First-principles data

r2SCAN run on orthorhombic Pd2InMg4Sr [Immm] (remark: doubtful: the cell and its end members may not have kept one structure) finished: mixing energy relative to SrMg5Pd2 and SrIn5Pd2 in the Immm structure = -13.44 meV atom⁻¹